When CaF2-type CoSi2 (111) (6.2 Å thin film) is calculated with r²SCAN, the specific surface energy is 1.61 J/m2. We ran r²SCAN on V_Ta⁰ in alumotantite (TaAlO4) (48-atom simulation cell) and found that its total spin moment m_s of the cell is 5 μB and its maximum spin magnetic moment on a single atom is 1.027 μB.